At the rev-vdW-DF2 level, subsurface N_i beneath Co/Si-terminated CoSi(100) (most favorable subsurface site in the top 2.15 Å for the most weakly adsorbed atom at a coverage of 5.1 N atoms per nm² (4 per supercell), the rest left on the surface) (remark: this method missed its lab check on pure metals; magnetic, but relaxed without spin; reference state: metastable, as a structure with two adatoms bonded lies lower) shows an energy relative to N on the surface of 0.24 eV.
At the r2SCAN+rVV10 on rescaled rev-vdW-DF2 geometries level, nitrogen interstitial in the subsurface region of Mo(111) (most favorable subsurface site in the top 2.15 Å for the most weakly adsorbed atom at a coverage of 5.8 N atoms per nm² (3 per supercell), the rest left on the surface) (remark: the same calculation in rev-vdW-DF2 missed its lab check on pure metals) shows an energy relative to N on the surface of 1.26 eV.